Simulation summary

BaSnO3/LaScO3 (substrate: BaSn0.5Ge0.5O3(001))
functional: a dielectric-dependent hybrid+SOC
valence band lineup (BaSnO3 measured from LaScO3): -0.617 eV
calculated band gap E_g of BaSnO3: 3.60 eV
calculated band gap E_g of LaScO3: 6.18 eV

LaTe(100)/PbF2(110) interface
functional: r²SCAN+rVV10
remark: this method failed a lab check: work of separation
work of separation: 1.15 J m-2

NiAl(110)/Sr4As2O(101) interface, lattice match 3
functional: r²SCAN+rVV10
shortest nearest-neighbor distance across the interface: 2.53 Å
interface dipole barrier: 3.21 eV

In0.25Al0.3125Ga0.4375As/In0.375Al0.5Ga0.125As (substrate: In0.25Al0.75As(001))
functional: HSE06+SOC
conduction band lineup (In0.375Al0.5Ga0.125As measured from In0.25Al0.3125Ga0.4375As): 0.0844 eV
valence band lineup (In0.25Al0.3125Ga0.4375As measured from In0.375Al0.5Ga0.125As): 0.0855 eV
calculated band gap E_g of In0.25Al0.3125Ga0.4375As: 1.36 eV
calculated band gap E_g of In0.375Al0.5Ga0.125As: 1.53 eV

Nb(110)–LaScO3(001) interface
functional: r²SCAN+rVV10 with HSE06 band edges
n-type Schottky barrier: 1.81 eV

Cmcm Sr3Sn2O7(100) on F-43m GaAs(110), fit 2
functional: r²SCAN+rVV10
work of separation: 0.467 J m-2
shortest nearest-neighbor distance across the interface: 1.91 Å
interface dipole barrier: -1.99 eV

Bi2MoO6(100) on a Ge(110) substrate
functional: r²SCAN+rVV10 with HSE06 band edges
valence band lineup (Bi2MoO6 measured from Ge): -2.92 eV
conduction band lineup (Bi2MoO6 measured from Ge): -0.548 eV

cubic ZrO2(110) covered by Cu(110)
functional: r²SCAN+rVV10 with HSE06 band edges
remark: this method failed a lab check: a barrier's change between two metals on one substrate
n-type Schottky barrier: 1.21 eV
p-type Schottky barrier: 3.78 eV
experiment: Cu on ZrO2: Schottky barrier for electrons 3.25 eV (ALD film on (100) Si, internal photoemission)

CuNbO3(110)/Y2SiO5(10-1) interface
functional: r²SCAN+rVV10
work of separation: 1.37 J m-2
shortest nearest-neighbor distance across the interface: 1.92 Å
interface dipole barrier: 0.988 eV

P-62m Pt2Ge(10-11) on P21/c HfO2(11-1)
functional: r²SCAN+rVV10
remark: this method failed a lab check: work of separation
work of separation: 1.34 J m-2

SnSe2(0001) on a BaAgP(0001) substrate
functional: r²SCAN+rVV10 with HSE06 band edges
valence band lineup (SnSe2 measured from BaAgP): -1.28 eV
conduction band lineup (SnSe2 measured from BaAgP): -0.742 eV

Cmcm YGe3(001) on Fm-3m Ag(100)
functional: r²SCAN+rVV10
work of separation: 1.79 J m-2
shortest nearest-neighbor distance across the interface: 2.53 Å
contact potential difference: -0.263 eV

CuN3 [I41/amd]
functional: DD-r²SCANH with spin-orbit coupling
calculated bandgap: 2.11 eV
experiment: CuN3 (I41/a): band gap 4.17 eV

Al(111)/SnS2(0001) interface, lattice match 2
functional: r²SCAN+rVV10
remark: this method failed a lab check: work of separation
work of separation: 1.36 J m-2

GdSi2 contact on SiGe(100)
functional: DFT-r2SCAN
interface energy E_int: 0.601 J m-2

CuAl2(101)/TaIrTe4(001) interface
functional: r²SCAN+rVV10
work of separation: 0.714 J m-2
shortest nearest-neighbor distance across the interface: 2.69 Å
contact potential difference: 0.0535 eV

P213 ZrOS(110) on I-42d CuInS2(110)
functional: r²SCAN+rVV10 with HSE06 band edges
valence band lineup (ZrOS measured from CuInS2): -1.39 eV
conduction band lineup (ZrOS measured from CuInS2): 0.907 eV

AgSbF6(110) on a HgCdTe2(100) [zincblende (110)] substrate
functional: r²SCAN+rVV10 with HSE06 band edges
valence band lineup (AgSbF6 measured from HgCdTe2): -2.47 eV
conduction band lineup (AgSbF6 measured from HgCdTe2): 0.436 eV

ScB12(100)/NiSi(001) interface
functional: r²SCAN+rVV10
work of separation: 3.27 J m-2
shortest nearest-neighbor distance across the interface: 1.95 Å
contact potential difference: 0.259 eV

Nb3GaC [Cmcm]
functional: DFT-r2SCAN
enthalpy of formation: -0.58 eV/atom

Al(100)/TaO2(110) interface, lattice match 3
functional: r²SCAN+rVV10
work of separation: 1.72 J m-2
shortest nearest-neighbor distance across the interface: 1.78 Å
contact potential difference: 0.248 eV

SnS2(0001) on a HfSiO4(101) substrate
functional: r²SCAN+rVV10 with HSE06 band edges
valence band lineup (SnS2 measured from HfSiO4): -0.500 eV
conduction band lineup (SnS2 measured from HfSiO4): -5.51 eV

MoN(11-20)/Mg(0001) interface
functional: r²SCAN+rVV10
work of separation: 2.31 J m-2
shortest nearest-neighbor distance across the interface: 2.11 Å
contact potential difference: 0.195 eV

SrTiO3/SrSnO3 (substrate: LaAl0.25Sc0.75O3(001))
functional: a dielectric-dependent hybrid+SOC
remark: this method failed a lab check: barrier for electrons
conduction band lineup (SrSnO3 measured from SrTiO3): 0.131 eV

K2Te(111)/Si(111) interface
functional: r²SCAN+rVV10
shortest nearest-neighbor distance across the interface: 2.59 Å

Dy2O2Te(103) on a GaAs(110) substrate
functional: r²SCAN+rVV10 with HSE06 band edges
remark: 4f levels left out
valence band lineup (Dy2O2Te measured from GaAs): -0.122 eV
conduction band lineup (Dy2O2Te measured from GaAs): 0.240 eV

Ag(001)–YF3(111) interface
functional: r²SCAN+rVV10
remark: this method failed a lab check: a work of adhesion's change between two substrates
work of separation: 0.480 J m-2
effective work of adhesion min(W_sep, 2γ_metal): 0.475 J m-2
equilibrium contact angle: 129 °

P63/mmc Ta3AlC2(0001) on P-4m2 InGaAs2(100) [zincblende (110)]
functional: r²SCAN+rVV10
shortest nearest-neighbor distance across the interface: 2.51 Å
interface dipole barrier: 0.698 eV

P6/mmm CoSn(10-10) on I-42d AgGaS2(110)
functional: r²SCAN+rVV10
shortest nearest-neighbor distance across the interface: 2.21 Å
interface dipole barrier: -0.566 eV

Ir contact on Ge(110)
functional: r²SCAN with HSE06 band edges
n-type Schottky barrier: 0.518 eV
p-type Schottky barrier: 0.134 eV
experiment: Ir on Ge: Schottky barrier for electrons 0.42 eV (300 K, n-type)

R-3m Sr3P2O8(0001) on Pm-3m SrTiO3(100)
functional: r²SCAN+rVV10 with HSE06 band edges
valence band lineup (Sr3P2O8 measured from SrTiO3): -0.427 eV
conduction band lineup (Sr3P2O8 measured from SrTiO3): 3.77 eV

Pd(111)/Ta2Si(112) interface
functional: r²SCAN+rVV10
work of separation: 4.74 J m-2
shortest nearest-neighbor distance across the interface: 2.25 Å
contact potential difference: 1.18 eV